Simulation summary

According to binary-encounter-Bethe (BEB) theory on G0W0 levels//ωB97X-D3(BJ), gaseous IrOI (name: iodooxoiridium) (remark: not checked against measurements; a ground state's spin is unsure; spin-contaminated) has an electron-impact ionization rate coefficient (Maxwellian electrons, kT = 2 eV) of 5.1e-16 m³/s, an electron-impact ionization rate coefficient (Maxwellian electrons, kT = 3 eV) of 3.8e-15 m³/s, an electron-impact ionization rate coefficient (Maxwellian electrons, kT = 5 eV) of 2.2e-14 m³/s and an electron-impact ionization rate coefficient (Maxwellian electrons, kT = 10 eV) of 1e-13 m³/s.
According to DD-PBE0 on HSE06 geometries, Hg substituting for Si (Hg_Si) in alpha-quartz SiO2 (charge +1, spin 3/2, about C1 symmetry) (remark: a lower, rearranged state exists; the ground state is unsure) has a net spin on all the Hg atoms of 0.06 electrons, a net spin on all the O atoms of 2.96 electrons and a net spin on all the Si atoms of -0.02 electrons.
According to DD-PBE0 on HSE06 geometries, an In–Cr defect pair (In_Si–Cr_i) in diamond cubic Si (charge 0, spin 5/2, about C3v symmetry, nucleus: Cr with 9 Si at 2.50 to 2.81 Å and 1 In at 2.64 Å, part of the defect and with the most spin) (remark: not checked against measurements) has a quadrupole coupling eQVzz/h of ⁵³Cr of 2.05 MHz.
At the HSE06 hybrid DFT level, a F–P defect pair (F_N–P_N) in wurtzite GaN (space group #186) (charge +1, spin 1/2, about C1 symmetry, nucleus: P with 4 Ga at 2.22 to 2.25 Å, part of the defect, 2.23 Å from the atom with the most spin) (remark: this charge is never the stable one; the isotropic part lacks core polarization) shows an isotropic ³¹P hyperfine coupling a of 31.8 MHz and an axial ³¹P hyperfine coupling b (A∥ = a + 2b) of 9.33 MHz.
According to DFT (PBEsol), the band of the W-O stretch of O bonded to Ga and W (mixed with the Ga-O stretch of O bonded to Ga and W; one mode per cell) at the reacting site before the step O-WF5* + H2O → O-WF4(OH)* + HF (earlier: WF6 binds at O-H and loses F as HF) on amorphous InGaZnO4 with a surface OH density of 6.9 nm⁻² (1.2 nm² cell) (remark: not checked against measurements; one small patch, and a learned potential made the glass) has an infrared intensity (per cell, field normal to the surface) of 25 km/mol.
At the PBE0-D3(BJ)/SMD//B3LYP-D4 with no outer waters level, the aqueous conversion of [Mn(C3H4N2)2(H2O)5]²⁺ (pentagonal bipyramidal, sextet, ligand bound by 2 ring N, protonated at ring N ×2) to [Mn(C3H4N2)2(H2O)3]²⁺ (trigonal bipyramidal, sextet, ligand bound by 2 ring N, protonated at ring N ×2) (balanced by liquid water; ligand, in any protonation state: pyrazole) (remark: not checked against measurements) shows a standard Gibbs energy change at 25 °C of -13.8 kJ/mol.
According to HSE06 hybrid DFT, N on Ge's site next to interstitial O in diamond-cubic Ge (space group Fd-3m) (net spin 0 μB at charge +1 and 1 μB at charge 0) has a mass-weighted displacement ΔQ between the charge states (+1/0) of 5.89 amu^½ Å and a largest displacement of an atom between the charge states (+1/0) of 0.54 Å.
According to harmonic transition-state theory on r²SCAN+rVV10//rev-vdW-DF2, the reaction Co(iPr-dad)2* → Co(CH3CH(CH3)NCHCNCH(CH3)CH3)(iPr-dad)* + H* on Co/Si-terminated CoSi(100) precovered with 5.1 Cl per nm² (1.56 nm² cell, iPr-dad: 1,4-diisopropyl-1,4-diazabutadiene) (remark: the same calculation in rev-vdW-DF2 missed its lab check on clean surfaces' barriers; the barrier may be far too high, as the path may not begin at the reactant's lowest pose; the energy of spin polarization is rev-vdW-DF2's; any barrier to entering the layer is left out; the slab's lower magnetic state isn't used; may be too fast, as any rise to the separated fragments isn't counted) has a log10 of the reaction probability per collision from the gas (300 °C, if the layer doesn't block it) of -1.1.
At the RPBE//rev-vdW-DF2 level, CH3OH adsorbed on the (10-15) face of ruthenium with an existing adlayer of 1.8 EtCp/nm² (1.69 nm² cell) (remark: the same calculation in rev-vdW-DF2 missed its lab check on clean surfaces; the clean surface's cell may differ in width) shows a change in adsorption energy from the clean surface (positive if weaker) of 0.45 eV.
According to HSE06 hybrid DFT, Sc on Ge's site in α-GeSe (space group Pnma) (remark: a charge may not be stable; this method missed its lab check) has a lowest stable charge of -1 e.
At the rev-vdW-DF2 level, the band of the bend of CH bonded to two C and Ru (the 4th highest in wavenumber of 4 such; 6 modes per cell) at the reacting site after the step O-H* + Ru(EtCp)(dmpd) → O-Ru(EtCp)* + Hdmpd (dmpd = 2,4-dimethylpentadienyl) on hydroxylated (-111) surface of monoclinic HfO2 with 2.3 terminal OH/nm² and 2.3 bridging OH/nm² (1.3 nm² cell) (remark: such values missed their lab check in r2SCAN+rVV10; the product may have lower forms) shows a harmonic wavenumber (intensity-weighted mean) of 847 cm-1.
According to r2SCAN meta-GGA, interstitial C close to the interfaces between SiO2 and both polar basal faces of 4H-SiC (model 3) (0.6 Å into the amorphous SiO2 from interface 2, the C face, (000-1), of 4H-SiC against SiO2, bonded to 1 C + 1 O at charge +2, bonded to 1 C + 1 H + 1 O + 1 Si at charge -2) (remark: one site in one model; a metastable level in HSE06; includes a wider rearrangement of the stack; the same calculation in HSE06 missed its lab check) has a transition level above valence band of 4H-SiC (+2/+1) of 0.53 eV and a transition level above valence band of 4H-SiC (+1/0) of 0.06 eV.
According to HSE06 hybrid DFT, Sc on Si's site next to a vacancy of C in 4H-SiC (space group P63mc) (on the hexagonal site of C and the quasi-cubic site of Si, net spin 0 μB at charge +1 and 1 μB at charge 0) (remark: such energies were too low in their lab check) has a vertical emission energy if radiative (electron capture at charge +1) of 1.13 eV, a vertical photoionization energy (electron release from charge 0) of 2.10 eV, a vertical emission energy if radiative (hole capture at charge 0) of 1.04 eV and a vertical photoionization energy (hole release from charge +1) of 2.01 eV.
At the HSE06 hybrid DFT level, C_O+H near the a-SiO2/a-InGaZnO4 interface (model 2) (1.9 Å into the amorphous InGaZnO4 from interface 1) (remark: one site in one model; shallow levels aren't counted; the passivant doesn't stay bonded at the defect; includes a wider rearrangement of the stack; its depth differs with its charge) shows a stable charge across the gap of amorphous InGaZnO4 of 7 e.
According to CCSD(T)//ωB97X-D3(BJ), the gas-phase abstraction reaction of CrO2Cl2 with CH3 to give CrO2Cl and CH3Cl (remark: the same calculation in ωB97M-V missed its lab check on transition metals' reaction enthalpies; a large T1 diagnostic) has a reaction enthalpy at 298 K of -57.2 kJ/mol.
According to B3LYP-D4/C-PCM, the first transition state in the aqueous cleavage of the Ga-O bond of Ga(OH)2(H2O)-OSi(OH)3 (a cluster model of a silicate of Ga) by H3PO4 (3 further explicit waters, etchant at 1 mol/L, a path on which the metal first binds the new group; at this point: Ga-O forms and H transfer) has a Ga-O distance (bond to the leaving group) of 1.827 Å, a magnitude of the imaginary frequency of 587 cm-1, a Ga-O distance (forming bond) of 3.196 Å and an angle between the forming bond and the bond to the leaving group of 73 degrees.
According to RPBE//rev-vdW-DF2, CH2CHNH2* → CHCHNH2* + H* on Co/Si-terminated CoSi2(110) has an activation barrier from the adsorbed reactant of 1.12 eV and an energy of the transition state relative to the gas-phase reactant of 0.48 eV.
At the PBE0-D3(BJ)//ωB97X-D3(BJ) level, the gas-phase ligand exchange Nb((CH3)3CN)(N(CH3)2)3 + SiH(CH3)3 → NbH((CH3)3CN)(N(CH3)2)2 + Si(CH3)3(N(CH3)2) (remark: not checked against measurements) shows a reaction enthalpy at 298 K of 34.1 kJ/mol.
According to rev-vdW-DF2, Pd in place of one Ir atom in the top plane of the stepped Ir(211) surface (remark: this method missed its lab check on pure metals) has a substitution energy (Pd taken from solid Pd, Ir returned to solid Ir) of -0.64 eV and a segregation energy (from the like site 4.6 Å deep, negative if this site is favored) of -1.07 eV.
At the HSE06 on r²SCAN geometries level, a Ga atom (neighbours O at 1.88, 1.89 and 1.90 Å; nearest metal Ga at 3.03 Å; 2.27 Å from the defect) with the most spin in its sphere at an O vacancy holding one H (charge 0; as H on metal; the missing O was bonded to 3 Ga; nearest metals Ga at 1.9 Å, Ga at 2.1 Å, Ga at 2.3 Å, Ga at 3.1 Å and Ga at 3.1 Å) in amorphous Ga2O3 (remark: a learned potential made the glass; this form is never the stable one in HSE06) shows a net s spin on the atom (in its PAW sphere) of 0.191 electrons, a net p spin on the atom (in its PAW sphere) of 0.097 electrons and a net d spin on the atom (in its PAW sphere) of 0.011 electrons.
According to r2SCAN meta-GGA, a Ga atom (bonded to 5 O; 2.93 Å from the defect) at interstitial H (charge +1; as a hydroxyl; nearest metals Ga at 2.5 Å, In at 2.6 Å, Ga at 2.6 Å, In at 2.7 Å and In at 2.8 Å) in amorphous In-Ga-Zn oxide (In:Ga:Zn = 3:2:1) (remark: such values missed their lab check; a learned potential made the glass) has a quadrupole coupling C_Q of ⁷¹Ga of 19.0 MHz and a field-gradient asymmetry η of 0.54.
At the G0W0@ωB97X-D3(BJ)//ωB97X-D3(BJ) level, gaseous CoCp(CO)(NH3) (name: ammine(carbonyl)(cyclopentadienyl)cobalt) (remark: not checked against measurements; a ground state's spin is unsure) shows a binding energy of occupied level 13 (counted from the highest, with levels of like energy grouped) of 12.5 eV, a binding energy of occupied level 14 (counted from the highest, with levels of like energy grouped) of 13.0 eV, a binding energy of occupied level 15 (counted from the highest, with levels of like energy grouped) of 13.1 eV, a binding energy of occupied level 16 (counted from the highest, with levels of like energy grouped) of 13.2 eV, a binding energy of occupied level 17 (counted from the highest, with levels of like energy grouped) of 14.8 eV and a binding energy of occupied level 18 (counted from the highest, with levels of like energy grouped) of 14.9 eV.
At the rev-vdW-DF2 level, the reaction Mo((CH3)3CN)2(N(CH3)2)2* → Mo((CH3)3CN)2(N(CH3)2)* + N(CH3)2* on Si-terminated tetragonal MoSi2(112) precovered with 1.8 (CH3)3CN per nm² (1.65 nm² cell) (remark: this method missed its lab check on clean surfaces' barriers; the surface itself rearranges; the barrier may be far too high, as the path may not begin at the reactant's lowest pose; the layer rearranges into a higher form than its reference, and a lower one may exist) shows an activation barrier from the adsorbed reactant of 0.95 eV.
According to r2SCAN meta-GGA, a N–H defect pair (N_O–H_i) in alpha-SnO (charge 0, atom: N with 1 H at 1.03 Å, 3 Sn at 2.18 to 2.19 Å and 2 O at 2.70 Å, part of the defect) has a Bader charge of N (ground state) of -1.45 e.
At the r²SCAN+rVV10 level, the reaction La-O + H2 → La-H + H-O of one molecule with one La-O bond in a-La2O3 (at one 2.39 Å bond picked for a low transition state and for a low product, with the attacked La bonded to 6 O, and the leaving O to 3 La at angles of 105° and 106° to the bond) (remark: this method missed its lab check on reaction energies; a learned potential made the glass; other bonds change too; the search is unsure in glasses with a metal; the attacked bond doesn't fully break) shows a free energy of reaction (each gas at 1 bar, 25 °C) of -0.33 eV, a free energy of reaction (each gas at 1 bar, 400 °C) of 0.16 eV and a free energy of reaction (each gas at 1 bar, 900 °C) of 0.81 eV.
At the HSE06 hybrid DFT level, a C–Li defect pair (C_N–Li_Al) in 2H-AlN (charge 0, spin 1/2, about Cs symmetry, nucleus: Al with 3 N at 1.84 to 2.01 Å, 1 C at 1.90 Å and 2 Al at 2.53 Å, 1.9 Å from the atom with the most spin) (remark: this charge is never the stable one) shows a quadrupole coupling eQVzz/h of ²⁷Al of 17.6 MHz, a field-gradient asymmetry η of 0.01, a net spin on the atom (in its Voronoi cell) of 0.005 electrons, a net s spin on the atom (in its PAW sphere) of -0.004 electrons, a net p spin on the atom (in its PAW sphere) of -0.005 electrons and a net d spin on the atom (in its PAW sphere) of 0.005 electrons.
At the r²SCAN+rVV10 level, a 6-layer MoS2 film with layer sequence AbA CaC AbA BcB AbA BcB (sites lettered from the bottom, anions in capitals) shows a lattice constant (fixed at the lone layer's) of 3.171 Å, an electrostatic potential step (vacuum above minus below) of -56.4 mV and an out-of-plane 2D polarization (positive upward) of -0.499 pC/m.
At the TASK on r²SCAN geometries level, α-Ga2O3 (R-3c) containing 2.6×10²¹ cm⁻³ substitutional Ce on Ga sites (6.25% site fraction) (periodic array of neutral dopants, at the undoped r2SCAN lattice, no spin-orbit coupling) (remark: not checked against measurements; dopant states pin the Fermi level, so the carrier count is an estimate; the valence band edge is ill-defined) shows a calculated mean energy of the minority-spin impurity band in the gap (above the valence band edge) of 0.25 eV, a calculated bottom of the minority-spin impurity band in the gap (above the valence band edge) of 0.04 eV, a calculated top of the minority-spin impurity band in the gap (above the valence band edge) of 0.37 eV, a filling of the minority-spin impurity band in the gap of 100 %, a share on Ce of the minority-spin impurity band in the gap of 7 % and a share on Ce's neighbors of the minority-spin impurity band in the gap of 49 %.
According to HSE06 hybrid DFT, an interstitial Fe atom (Fe_i) in rhombohedral LaAlO3 (remark: a lower state may be missing; less sure for a partly filled d or f shell; r2SCAN misplaces the host's 4f levels; the host's gap may be too narrow; this method missed its lab check) has a transition level above valence band (+3/+2) of 1.65 eV, a transition level below conduction band (+3/+2) of 3.83 eV, a transition level above valence band (+2/+1) of 2.99 eV, a transition level below conduction band (+2/+1) of 2.48 eV, a transition level above valence band (+1/0) of 3.85 eV and a transition level below conduction band (+1/0) of 1.63 eV.
According to RPBE on r²SCAN+rVV10 geometries, a zero-bias MIM junction of FE Hf0.5Zr0.5O2(001) (Pca2_1) with Mo(110) on both sides (8 cation planes thick, ordered alloy, bcc Mo strained to fit the film, abrupt single-domain model, polarization counted from cubic fluorite, with Mg in place of all the outermost cations and 1 O removed for each outermost cation at its top interface, at the bottom electrode) (remark: the same calculation in r2SCAN+rVV10 missed its lab check; includes any change in the interface's bonding) has a change in the electron barrier on polarization switching (pointing away from the electrode minus toward it) of 0.30 eV.
According to r²SCAN on r²SCAN+rVV10 geometries, reacted NF3 (split into NO (with O from the slab, with no bond to the surface) and 3 × F (on Cu)) on clean Cu2O(111) (coverage 0.81 per nm²) (remark: another termination may be more stable; the surface is metastable, as it has a lower form; includes a rearrangement of the slab; other products may be lower) has a shift of the vacuum level by the adsorbate (relative to the adsorbate-free surface) of 0.22 eV.
At the DD-PBE0 on HSE06 geometries level, Cd substituting for Ge (Cd_Ge) in rutile GeO2 (space group #136) (charge -1, spin 1/2, about D2h symmetry, nucleus: Cd with 6 O at 2.07 to 2.11 Å, part of the defect and with the most spin) shows a net spin on the atom (in its Voronoi cell) of 0.194 electrons.